First-principles data

We ran r²SCAN on W Σ7 (321)[-111] symmetric tilt GB (bcc) containing Ni (substitutional at a W site 0.6 Å from the GB plane, one solute per 0.94 nm²) (remark: this method missed its lab check) and found that its segregation energy relative to a substitutional site in bulk W (negative = favorable segregation) is -1.43 eV.